{"formula": "Zr2GeSiSe2", "sg": "P-4m2", "xc": "r²SCAN", "states at the Fermi level [per eV per atom]": 0.095}
{"formula": "Y₁₀Ge₃Si₃", "sg": "No. 189", "xc": "r²SCAN", "mean Bader basin volume (Y) [Å³]": 18.3, "mean Bader basin volume (Ge) [Å³]": 34.5, "mean Bader basin volume (Si) [Å³]": 34.6}